First-principles data

Formula	Space group	Case	Theory	Electronic DOS in a window of about ±0.4 eV centered on the Fermi energy [states/eV per atom]
Ta2CN	P3m1	neutral Ta vacancy (next to 3 C and 1 N), 36-atom cell	DFT (PBE)	0.509